With DFT-PBEsol, we obtain for hexagonal W2Al5N7 (P-6m2, No. 187) an electronic density of states near the Fermi level (within about 0.4 eV) of 0.177 states/eV per atom.
With rigid-ion Morse (force field), we obtain for rhombohedral ordered Mg0.5Zn0.5O (R-3m, No. 166) an energy relative to the R3m phase of -117.9 meV atom⁻¹.
With DFT-PBE, we obtain for Cu2ZnHfS4 (I-4) (+2% uniaxial strain along [110]) a conduction-band effective mass of 0.59 m₀.
With HSE06@PBE, we obtain for trigonal lanthanum oxyselenide (P-3m1, No. 164) (under uniaxial strain of -2% in the [0001] direction) a computed VBM–CBM gap of 3.75 eV.